First-principles data

[LAK ΔSCF on r²SCAN geometries] amorphous indium gallium zinc oxide with an atomic ratio of In:Ga:Zn = 4:1:1, Ga atom (with a share of the trapped electrons; neighbours O at 1.88, 1.88 and 1.90 Å; nearest metal In at 2.77 Å; 1.32 Å from the defect) at an O vacancy (charge 0; the missing O was bonded to 2 In, 1 Ga and 1 Zn; nearest metals Ga at 1.3 Å, In at 2.0 Å, In at 2.4 Å, Zn at 2.5 Å and In at 3.5 Å) (remark: not checked against measurements; a learned potential made the glass): Ga 2p core-level shift (CLS) from the mean Ga binding energy in the pristine film = -0.15 eV
[PBE0-D3(BJ)] gaseous ZrCpCl3: electric dipole moment = 4.11 D, E_HOMO = -7.99 eV, computed HOMO-LUMO gap = 5.93 eV, ZPVE = 232.5 kJ mol⁻¹, absolute entropy at 298 K and standard pressure = 442 J/(mol K)
[r2SCAN meta-GGA] amorphous indium gallium zinc oxide with an atomic ratio of In:Ga:Zn = 3:1:2, O atom (bonded to 2 In and 2 Zn; 3.40 Å from the defect) at an O vacancy (charge 0; the missing O was bonded to 2 In and 1 Ga; nearest metals In at 1.7 Å, In at 2.3 Å, Ga at 2.4 Å, Ga at 3.1 Å and Zn at 3.5 Å) (remark: not checked against measurements; a learned potential made the glass; it may ionize in a larger cell; with the core hole its sign may differ): initial-state O 1s binding energy relative to the average for oxygen in the defect-free film = -0.24 eV, initial-state contribution to the O 1s binding energy shift, referenced to the same atom with no defect present = -0.23 eV
[DFT (PBEsol)] polar orthorhombic (Pca21) Hf0.5Zr0.5O2 with Si on 6.25% of the cation sites, (111) film at -2% biaxial strain, one quasi-random Hf15Zr15Si2O64 cell (remark: not checked against measurements): mean optical dielectric constant = 5.22
[CCSD(T)//PBE0-D3(BJ)] gas-phase reaction TiCp2HMe → TiCp2 + CH4 (remark: not checked against measurements; the products need a change of spin): enthalpy of activation, ΔH‡, at T = 298 K for one step = 68.4 kJ mol⁻¹
[ωB97M(2)//PBE0-D3(BJ)] gas-phase reaction GaH2I → GaH + HI (remark: not checked against measurements): enthalpy of activation, ΔH‡, at T = 298 K for one step = 208.7 kJ mol⁻¹
[r²SCAN+rVV10] clean Ru(0001), reaction C6H9* + H2 → hexyne + H* at a full inhibitor layer of 3-hexyne (bound by hexyne → C6H9* + ½ H2; 3.2 per nm²), supercell area of 1.57 nm² (remark: this method missed its lab check on layers' densities and losses): ΔE, separated reactants → adsorbed products = -1.02 eV, overall reaction energy, separated reactants to separated products = 1.73 eV, energy cost of desorbing the volatile by-product = 2.75 eV
[r²SCAN+rVV10] cubic zinc-blende Al₀.₆₇Sc₀.₃₃N with 4.17% of the cations substituted by Lu, fully relaxed, single Al₃₀Sc₁₆Lu₂N₄₈ SQS: effective number of nearest neighbors of N = 3.8, average bond length of N = 1.960 Å
[r²SCAN on r²SCAN+rVV10 geometries] amorphous ZrO2, reaction Zr-O + H2 → Zr-H + H-O of one molecule with one Zr-O bond, at one 2.01 Å bond picked for a low transition state, with the attacked Zr bonded to 7 O, and the leaving O to 2 Zr at an angle of 150° to the bond (remark: not checked against measurements; a learned potential made the glass; the search is unsure in glasses with a metal): ΔE(free molecule + empty glass → pre-reaction complex) = 0.41 eV
[r2SCAN meta-GGA] amorphous indium gallium zinc oxide with an atomic ratio of In:Ga:Zn = 2:1:1, O atom (bonded to 2 In and 1 Ga at 1.84 to 2.18 Å), non-defective cell, melt-quench realization 6 (remark: such values missed their lab check; a learned potential made the glass): C_Q(¹⁷O) = 5.44 MHz, quadrupolar asymmetry parameter ηQ = 0.52
[r²SCAN+rVV10//rev-vdW-DF2] SiI₂ adsorbed on the Mo(111) surface (remark: the same calculation in rev-vdW-DF2 missed its lab check): E_ads (negative if bound) = -4.55 eV, formation energy w.r.t. HI(g) + SiH₄(g) + H₂(g) = -4.37 eV
[HSE06-D3(BJ)//r²SCAN+rVV10] unmodified α-Al₂O₃(0001) surface, reaction Al* + Hhfac(g) → Al(hfac)* + H* (on O) at a top Al atom (originally bonded to 3 O), cell area 1.37 nm² (remark: not checked against measurements): reaction energy for uptake of the ligand = -3.02 eV
[HSE06 hybrid DFT] zinc-blende SiGe (F-43m), interstitial Ge, an ordered alloy, net spin 0 μB at charge +2 and 1 μB at charge +1 (remark: one charge is never the lowest (negative U); such barriers missed their lab check, and real ones can be far lower): Marcus-theory energy barrier to electron capture, initial charge +2 = 0.11 eV, Marcus activation energy for hole capture by the defect in charge state +1 = 1.52 eV
[scalar-relativistic MP2] isolated neutral P–Xe atom pair, lowest-lying state found, central collision (b = 0), energy in the centre-of-mass frame (remark: not checked against measurements): minimum internuclear distance at a collision energy of 1 eV = 2.713 Å, minimum internuclear distance at a collision energy of 3 eV = 2.131 Å, minimum internuclear distance at a collision energy of 10 eV = 1.751 Å, minimum internuclear distance at a collision energy of 30 eV = 1.458 Å, minimum internuclear distance at a collision energy of 100 eV = 1.129 Å, minimum internuclear distance at a collision energy of 300 eV = 0.832 Å
[DFT-LDA] Mg and Zr co-doped wurtzite GaN (16.7% and 16.7% of cation sites, respectively), film orientation (0001), +2% biaxial strain, Ga₃₂Mg₈Zr₈N₄₈ simulation cell, one quasi-random structure (remark: not checked against measurements): ε11^S (static, ⊥ c) = 11.52, κ33 (static, fixed strain) = 15.79
[ωB97M-V/SMD//B3LYP-D4] the second intermediate in the aqueous cleavage of the Si-O bond of Si(OH)F2-OSiH3 (a cluster model of SiO2) by HF, 3 further explicit waters, etchant at 1 mol/L, associative path; at this point: adduct: WBI of the Si–O bond to the leaving group = 0.39, intrinsic atomic orbital (IAO) charge on the Si center = 2.03 e, partial charge on the leaving oxygen from intrinsic atomic orbital analysis = -0.86 e
[RPBE + Boltzmann transport] half-Heusler MgNiBi (F4̄3m) (remark: the same calculation in r2SCAN missed its lab check): EMFP at 295 K (ρλ product / phonon-limited resistivity) = 10.9 nm, current-weighted average mean free path of electrons at 295 K = 11.4 nm
[LAK on r²SCAN geometries] amorphous Ga-Zn oxide (Ga:Zn = 1:5), Zn atom (neighbours O at 1.84, 1.85 and 1.93 Å; nearest metal Zn at 2.78 Å; 4.46 Å from the defect) at an O vacancy (charge +1; the missing O was bonded to 5 Zn; nearest metals Zn at 2.2 Å, Zn at 2.2 Å, Zn at 2.3 Å, Zn at 2.4 Å and Zn at 2.7 Å) (remark: not checked against measurements; a learned potential made the glass; it may ionize in a larger cell; the isotropic part lacks core polarization; this form is never the stable one in HSE06): zinc-67 isotropic hyperfine constant = 12.5 MHz, smallest-magnitude ⁶⁷Zn A-tensor principal component = 11.3 MHz, ⁶⁷Zn hyperfine principal value (intermediate in magnitude) = 12.4 MHz, largest-magnitude principal component of the zinc-67 hyperfine interaction = 13.7 MHz
[harmonic transition-state theory on r²SCAN+rVV10//rev-vdW-DF2] reaction Rh(acac)(CO)2* → Rh(CO)2* + acac* on Rh(111) precovered with 10.2 H per nm², 1.57 nm² cell, acac: acetylacetonate (remark: the same calculation in rev-vdW-DF2 missed its lab check on clean surfaces' barriers; the barrier may be too high, as the path starts above the reactants' lowest state; the slab's lower magnetic state isn't used; may be too fast, as any rise to the separated fragments isn't counted): log10(kf/s⁻¹) at 200 °C = -1.3, log10(kf/s⁻¹) at 300 °C = 1.2, log10(kf/s⁻¹) at 400 °C = 3.0, log₁₀ of the reaction probability per gas-surface collision at 300 °C, without blocking by the layer = 0.0
[PBEsol + Kubo-Greenwood] IrAl (Pm-3m), randomly placed Cu atoms on Al sites, 2.8 per 100 lattice sites, or 6% of the Al sites, atoms at rest, averaged over directions (remark: not checked against measurements; the extrapolation to zero broadening is over 20% unsure; spin-orbit coupling, which is left out, would probably raise it): residual (zero-temperature) resistivity = 16.5 μΩ·cm, ρ_res/c (c = defect concentration) = 5.8 μΩ cm per % of sites
[RPBE] ZrSi₂ (Cmcm), Ge on the Si site (Ge_Si), 4c Si position, closest atom Si at 2.39 Å (remark: not checked against measurements): defect formation energy relative to the lowest-energy Ge site at the Zr-rich limit where a native defect becomes spontaneous = 0.10 eV, defect formation energy relative to the lowest-energy Ge site at the Si-rich limit where a native defect becomes spontaneous = 0.10 eV, formation energy above that of the most favorable Ge site, for chemical potentials at the middle of their allowed range = 0.10 eV
[r2SCAN meta-GGA] polar orthorhombic (Pca21) ZrO₂ with Yb on 6.25% of the cation sites and compensating vacancies on 1.56% of the O sites, zero stress, one Zr₃₀Yb₂O₆₃ SQS supercell, coherent switching path through the t-phase (remark: not checked against measurements): energy barrier to polarisation reversal, ΔEb = 29.9 meV per formula unit, ΔE between final and initial polarization states, E_final − E_initial, with dopants kept on their original sites = 9.9 meV per formula unit, switched charge density along c divided by two (Ps) = 46.9 μC cm⁻²
[ωB97M-V//r²SCAN+rVV10] LaF3(0001), ligand transfer F* + Hhfac → hfac* + HF, which hands hfac to a top La atom (originally bonded to 9 F), 1.33 nm² cell (remark: r2SCAN+rVV10 missed its lab check on barriers; the barrier may be largely the molecule's release from another site; the saddle may be that of another motion): activation barrier relative to the adsorbed state = 0.85 eV, transition-state energy relative to the separated reactants = -0.42 eV, reverse reaction barrier with the products still adsorbed = 0.00 eV
[HSE06 ΔSCF on r²SCAN+rVV10 geometries] bare a-InGaZnO₄, N atom (bonded to 2 C and Ta, and to Zn of the surface) of intact adsorbed Ta(NMe2)5, adsorption density 0.86 nm⁻² (remark: not checked against measurements; one small patch, and a learned potential made the glass; partly dissociated, with a bond stretched by over 18%; at best metastable, as a reacted form is lower; a bond of the surface opens): core-level N 1s binding-energy shift (relative to N bonded to 2 C and Ta in gaseous Ta(NMe2)5, 1.44, 1.45 and 2.03 Å from its heavy neighbours) = 0.98 eV
[CCSD(T)//ωB97X-D3(BJ)] homogeneous gas reaction Ga(CH₃)₃ + SiCl₂ → Ga(SiCl₂CH₃)(CH₃)₂ (bond insertion): molar reaction enthalpy ΔrH at T = 298 K = -175.4 kJ mol⁻¹
[rev-vdW-DF2//r²SCAN+rVV10] β-Si₃N₄(101̄0) slab with 1.5 HF adsorbed per nm² of its initially bare face, reaction HF(g) → HF(surface, split or whole), cell area 1.32 nm² (remark: not checked against measurements; a rebuilt layer, which a real surface needn't reach): mean energy of reaction for building up this coverage from zero = -4.54 eV, average reaction energy from 0.8 per nm² to this coverage = -4.64 eV
[optB86b-vdW on r²SCAN geometries] CuAl₂ (I4/mcm), vacancy-mediated Si diffusion, replacing aluminum, with an aluminum-site vacancy as its partner (remark: the same calculation in r2SCAN missed its lab check; an upper bound): Ea for diffusion at constant cv = 0.64 eV
[HSE06 on r²SCAN geometries] amorphous indium gallium zinc oxide with an atomic ratio of In:Ga:Zn = 1:1:2, O atom (bonded to 1 In and 2 Ga; to 1 In, 2 Ga and 1 Zn without the defect; 3.00 Å from the defect) at interstitial H (charge +1; as a hydroxyl; nearest metals Zn at 2.3 Å, Zn at 2.6 Å, Zn at 2.6 Å, In at 2.7 Å and In at 2.8 Å) (remark: such values missed their lab check; a learned potential made the glass): C_Q(¹⁷O) = 4.04 MHz
[DFT (PBEsol)] TiO₂ (rutile phase, 8-f.u. supercell, 3 Ti replaced with Te), one quasi-random cell, stress-free, space group C2, the ideal rutile cell's axes a ≤ b, single domain at 0 K and fixed strain (remark: the same calculation in r2SCAN+rVV10 missed its lab check; the cell is polar, so this may be a frozen ferroelectric's response; undoped rutile TiO2 comes out much too soft): effective k value along c over ±1 MV/cm = 91.3, field-induced polarization at 1 MV/cm along the c axis = 7.99 μC cm⁻², dielectric energy density at an applied field of 1 MV/cm in the c direction = 3.95 J/cm³
[optB88-vdW//rev-vdW-DF2] Mo(NH₂)Cl* dissociation to MoCl* + NH₂* on β-Mo₂N(001) (Mo/N termination) (remark: this method puts whole depositions too far uphill; the program warned about an electronic state): ΔE of reaction with adsorbates at infinite separation = 0.73 eV
[r²SCAN+rVV10] P-doped silica glass (PSG, atomic P/Si = 1/8, Si₃₂P₄O₇₄ supercell), one NO molecule, at one cell's bottleneck, in a ring of 12 Si, 1 P and 13 O atoms, centred 2.22 Å from the nearest atom of the undisturbed glass, closest contact O to O 2.51 Å, at the transition state (remark: the glass is a bond-switching model; the search can miss sites where the gas takes an electron or reacts): highest harmonic normal-mode frequency of the gas species with the glass network fixed = 1980 cm-1, 2nd highest harmonic frequency from the guest-only partial Hessian = 280 cm-1, ω_harm of the guest (3rd highest mode, fixed host) = 190 cm-1, harmonic vibrational frequency of the guest's 4th highest mode with the glass atoms frozen = 160 cm-1, harmonic vibrational frequency of the guest's 5th highest mode with the glass atoms frozen = 110 cm-1
[r2SCAN meta-GGA] amorphous ternary oxide containing indium and gallium in a mole ratio of 1 to 1, In atom (neighbours O at 2.11, 2.19, 2.22, 2.26, 2.28 and 2.44 Å; nearest metal Ga at 3.13 Å), non-defective cell, melt-quench realization 4 (remark: not checked against measurements; a learned potential made the glass): initial-state In 1s binding energy relative to the average for indium in the defect-free film = 0.56 eV